1. Ba₃Al₂Ge₂ (barium aluminum germanide) (Immm, #71), (100) surface, 4.3 Å thin film: r2SCAN mean nearest-neighbour (NN) spacing 2.842 angstrom, film thickness (nucleus to nucleus) 3.183 angstrom, minimum distance between any two atoms 2.385 angstrom
2. KMnF₄ (potassium tetrafluoromanganate(III)) (P2₁/c, #14), neutral O interstitial (Oᵢ), 24-atom host supercell: PBEsol+DMFT largest screened d-shell local moment in the paramagnetic phase 3.924 μB, largest instantaneous d-shell magnetic moment 3.982 μB